Simulation summary

Ru [P63/mmc], Mg-O pair (Mg on Ru's site and interstitial O), 96-site supercell, 3.91 Å apart, sharing 1 host neighbour, O beside 4 Ru
functional: RPBE on rescaled r²SCAN geometries
remark: not checked against measurements; may not be converged with the k-mesh
binding energy (positive if they attract): 0.016 eV